Task: estimate the r2SCAN+rVV10 result for Rh8Ni (I4/mmm).
Answer: volume per atom 13 Å3/atom

Task: estimate the MS-PBEl result for orthorhombic Mg₆In₂Ga (#71) (remark: doubtful: it includes the strain energy of another functional's geometry).
Answer: energy of mixing ΔE_mix (reference states: Mg₈Ga and In₈Ga, both in space group I4/mmm) -97.62 meV per atom

Task: estimate the PBEsol result for Ba replacing Hf (15-fold site) in trigonal Hf₅Si₃ (#162) (1 in 30).
Answer: density of states N(E) averaged over approximately EF ± 0.4 eV 0.523 states/eV per atom

Task: estimate the PBEsol result for orthorhombic BeCd₂SeTe₂(010) surface (#44) (8.5 Å film).
Answer: surface energy γ 0.3 J m-2

Q: What does PBEsol give for Fe8CoRhPt2 (C2/m)?
A: The volume per atom is 12 Å3/atom.

Task: estimate the HSE06 result for Sb replacing Si in monoclinic SiWO₅ (#15) (1 in 4).
Answer: computed widest gap in the density of states around EF 2.843 eV, computed E_gap (HOMO-LUMO) 0.766 eV, M_tot per cell 1 μ_B and maximum local spin moment 0.274 μ_B

Task: estimate the HISS result for tetragonal HfNbRh₆ (#123).
Answer: density of states N(E) averaged over approximately EF ± 0.4 eV 0.400 states/eV per atom

Task: estimate the PBEsol result for the (10-10) surface of SrPtAl2 (R-3m) (9.9 Å film).
Answer: work function φ 3.1 eV

Task: estimate the r²SCAN result for orthorhombic Zn₃TeSe₂ (#24).
Answer: median photon energy of the optical transitions 4.521 eV and energy of mixing ΔE_mix (reference states: ZnTe and ZnSe, both in space group P6422) 21.88 meV per atom

Q: What does HSE06 give for trigonal BaZrPd₂Sb₂(112̄0) surface (#164) (9.1 Å film)?
A: The computed minimum direct energy gap is 0.320 eV.

Q: What does r²SCAN give for Ru replacing Co in rhombohedral CoPd₅ (#155) (1 in 4)?
A: The density of states N(E) averaged over approximately EF ± 0.4 eV is 1.082 states/eV per atom, the spin polarization near the Fermi level is -31.69 %, the M_tot per cell is 15.7 μ_B and the maximum local spin moment is 2.425 μ_B.

Task: estimate the BEEF-vdW result for tetragonal SrAgIn₂Sn (#107).
Answer: density of states N(E) averaged over approximately EF ± 0.2 eV 0.224 states/eV per atom

Q: What does HLE16 give for a neutral Cd vacancy in orthorhombic CdZn₃Se₂Te₂ (#38) (32-atom cell)?
A: The M_tot per cell is 0.000 μ_B and the maximum local spin moment is 0.000 μ_B.

Task: estimate the PBEsol result for the (10-10) surface of Zr6CN2 (P-31m) (14.7 Å film).
Answer: work function φ 3.1 eV

Task: estimate the r2SCAN+SOC result for Hg replacing Al (site 4 of 6) in triclinic IrPtNi₄Al₆ (#1) (1 in 18) (remark: doubtful: it includes the strain energy of another functional's geometry).
Answer: substitution energy 2.4 eV

Q: What does PBEsol+DMFT give for Au replacing Ni in cubic Ni₄AgIn (#216) (1 in 16) (remark: not the ground state)?
A: The maximum long-time d-shell magnetic moment in the paramagnetic phase is 0.192 μ_B and the instantaneous d-shell moment (maximum over sites) is 1.003 μ_B.

Q: What does HSE12s give for tetragonal CoPt(101) surface (#129) (10.0 Å film) (remark: doubtful: the cells may be in different spin or electronic states, so their differences needn't come from the stated change)?
A: The density of states N(E) averaged over approximately EF ± 0.2 eV is 0.367 states/eV per atom, the spin polarization near the Fermi level is -10.48 % and the maximum local spin moment is 2.516 μ_B.

Q: What does LAK give for tetragonal La₂PoTe (#123)?
A: The density of states N(E) averaged over approximately EF ± 0.4 eV is 0.652 states/eV per atom.

Q: What does SevenNet-l3i5 (machine-learned potential) give for Cd replacing Zn in rhombohedral Cu₆Zn (#148) (1 in 4)?
A: The substitution energy is 0.8 eV.

Q: What does HSE06 give for cubic YAuCuIn(110) surface (#216) (7.1 Å film)?
A: The computed band gap is 0.0 eV.

Q: What does HISS give for triclinic CaCO₃(001) surface (#2) (18.7 Å film)?
A: The computed band gap is 7.1 eV.

Task: estimate the PBEsol result for Y replacing La (13-fold site) in trigonal La₆CoTe₂ (#157) (1 in 18).
Answer: density of states N(E) averaged over approximately EF ± 0.4 eV 1.013 states/eV per atom

Task: estimate the r²SCAN result for La replacing Ba in tetragonal BaO (#136) (1 in 16) (remark: doubtful).
Answer: substitution energy -1.2 eV

Q: What does HSE03 give for monoclinic Ti₂VSe₆ (#12)?
A: The magnetic moment is 0.2 μB per atom.

Q: What does SOGGA give for monoclinic Ni₃Te₂Se₄ (#12)?
A: The density of states N(E) averaged over approximately EF ± 0.2 eV is 0.562 states/eV per atom.

Q: What does r²SCAN give for Bi replacing Ge in tetragonal Ta₄AlGe (#97) (1 in 4)?
A: The density of states N(E) averaged over approximately EF ± 0.4 eV is 0.581 states/eV per atom.

Task: estimate the BEEF-vdW result for Tl2LiAgIBrCl2 (Pmm2).
Answer: average electron effective mass 0.70 mₑ

Q: What does PBEsol+DMFT give for monoclinic HfVSe₃Te (#6)?
A: The maximum long-time d-shell magnetic moment in the paramagnetic phase is 1.488 μ_B, the instantaneous d-shell moment (maximum over sites) is 2.204 μ_B and the ratio of the quasiparticle effective mass to the band mass is 2.301.

Task: estimate the PBEsol result for trigonal Pd₂Au₃CuSn₆ (#164).
Answer: computed band gap 0.0 eV

Q: What does HSE06 give for tetragonal AgAl₈ (#139)?
A: The computed band gap is 0.0 eV.

Task: estimate the MACE-MPA-0 (machine-learned potential) result for Ba4AlInSn2As2 (Pm).
Answer: transverse acoustic velocity vT in polycrystalline form 1.593 km/s and Debye temperature ΘD from the average sound velocity 157.7 K

Q: What does HSE06 give for a substitutional Na atom (12-fold site) in δ-Cr (1 in 32)?
A: The density of states N(E) averaged over approximately EF ± 0.4 eV is 0.535 states/eV per atom.